compound  space group  system  functional  remark  (0/-) level relative to the valence band maximum [eV]  linear pressure coefficient of ε(0/-1) − E_VBM [meV/GPa]  pressure derivative of the (0/-1) level depth below the conduction-band minimum [meV/GPa]
Ge  -  point defect Re_Ge, lowest-energy configuration for each charge state  HSE06  -  0.12  -3  54
cubic BAs  F-43m  Zn on B's site, in its lowest form at each charge  DD-r2SCAN  not checked against measurements  0.08  -1  -6